fluorite-type PtSn2 (Fm-3m, cubic), substitutional Ni impurity at the Pt site (Ni_Pt), 1/8 substitution by GGA-PBEsol => electronic DOS in a window of about ±0.4 eV centered on the Fermi energy 0.372 states/eV per atom
Zr6MoRh (I4/mmm, tetragonal) by PET-OMAD-S (machine-learned potential) => compression modulus 103 GPa
SrHfPd2 (P4/mmm, tetragonal), (110) surface, 9.6 Å thin film by GGA-PBEsol => work function φ 2.98 eV
MgZnSn2As4 (I-4, tetragonal) by TPSS => theoretical widest DOS gap near the Fermi level EF 0.326 eV, theoretical energy separation between the highest filled and lowest empty states 0.326 eV
Co2PtNi3 (Amm2, orthorhombic), (010) surface, 5.1 Å thin film by GGA-PBEsol => average nearest-neighbor distance 2.352 Å, extent of the slab's atomic coordinates along the surface normal 4.011 Å, minimum nearest-neighbour distance 2.288 Å
rock-salt TiN (Fm-3m), Na substituting for Ti, 1 in 27 by r²SCAN => substitutional energy 2.79 eV
Ga (Cmcm, orthorhombic), (010) surface, 12.0 Å thin film by WC => electronic DOS in a window of about ±0.2 eV centered on the Fermi energy 0.432 states/eV per atom
Fe5Ir4 (I4/mmm, tetragonal) by r²SCAN (remark: not the ground state; doubtful: two programs disagree under PBEsol) => magnetization M 1.69 μB per atom
Co5NiSe8 (I-4m2, tetragonal), neutral vacancy on the Co sublattice (V_Co) (4-fold site), 28 atoms per supercell, pure elements as reference by HSE (remark: doubtful: it includes the strain energy of another functional's geometry) => formation enthalpy -0.25 eV
Hf2Cr3Mn (R-3m), neutral Hf vacancy, 24-atom cell by r²SCAN => electronic DOS in a window of about ±0.4 eV centered on the Fermi energy 0.896 states/eV per atom
AgIn2Sn2 (I4mm, tetragonal) by r²SCAN => lattice constant a 3.237 Å, c lattice constant 23.49 Å
TiTa2Te4 (C2/m, monoclinic), (110) surface, 3.5 Å thin film by GGA-PBEsol => average nearest-neighbor distance 2.707 Å, extent of the slab's atomic coordinates along the surface normal 2.934 Å, minimum nearest-neighbour distance 2.681 Å